Calculated properties

Ag3AlGa2S6 [#159]
functional: rSCAN
harmonic average of the effective mass of holes over crystal directions: 0.612 m_e

YScIn2N4 [#160], +1% biaxial strain parallel to (0001)
functional: r²SCAN
harmonic average of the effective mass of holes over crystal directions: 0.443 m_e
E(ε) − E(0): 3.022 meV per atom
half-trace of the in-plane stress tensor (compression negative): 4.016 GPa

Zn4SnGeO8 [#12]
functional: GGA-PBEsol
remark: doubtful
harmonic average of the effective mass of holes over crystal directions: 2.453 m_e

CaMg3Ge8O20 [Pm]
functional: mBJ
remark: doubtful
harmonic average of the effective mass of holes over crystal directions: 3.106 m_e

YLu2TaO7 [#63]
functional: GGA-PBEsol
harmonic average of the effective mass of holes over crystal directions: 1.613 m_e

In2Ga3P5 [#44], +1.6% biaxial strain parallel to (100)
functional: GGA-PBEsol
harmonic average of the effective mass of holes over crystal directions: 0.177 m_e
E(ε) − E(0): 5.614 meV per atom
half-trace of the in-plane stress tensor (compression negative): 2.503 GPa

C10H8I2N2Pt [#15], at 6 gigapascals
functional: rev-vdW-DF2
remark: doubtful
harmonic average of the effective mass of holes over crystal directions: 1.915 m_e

Cs2RbIrO6 [#225]
functional: LDA
remark: doubtful
harmonic average of the effective mass of holes over crystal directions: 5.601 m_e

carbon disulphide (CS2) [#136], +1.5% biaxial strain parallel to (001)
functional: HSE06+D3
remark: doubtful
harmonic average of the effective mass of holes over crystal directions: 1.212 m_e

SrPtCl6 [#166], at the lattice parameters of SrPtBr6
functional: r2SCAN+D3(BJ)
remark: doubtful
harmonic average of the effective mass of holes over crystal directions: 4.304 m_e

Cd2BiSbO6 [#148]
functional: GGA-PBEsol
harmonic average of the effective mass of holes over crystal directions: 1.071 m_e
median optical transition energy: 5.933 eV

reidite (ZrSiO4) [I41/a], +1.5% biaxial strain in the (110) plane, other dimensions held
functional: r²SCAN
harmonic average of the effective mass of holes over crystal directions: 1.681 m_e
E(ε) − E(0): 6.902 meV per atom
half-trace of the in-plane stress tensor (compression negative): 7.767 GPa

Cs2CdSnTeSe3 [#4]
functional: r2SCAN+D3(BJ)-ATM
harmonic average of the effective mass of holes over crystal directions: 0.798 m_e

delafossite YCuO2 [R-3m], +3% biaxial strain in the (0001) plane
functional: OFR2
harmonic average of the effective mass of holes over crystal directions: 1.657 m_e

Li2SnGeS4 [#8]
functional: SCAN+rVV10
remark: doubtful
harmonic average of the effective mass of holes over crystal directions: 0.657 m_e

C10H10O2S2 [#15], +1.5% biaxial strain parallel to (010)
functional: r2SCAN+rVV10
harmonic average of the effective mass of holes over crystal directions: 3.339 m_e
E(ε) − E(0): 0.464 meV per atom
half-trace of the in-plane stress tensor (compression negative): 0.445 GPa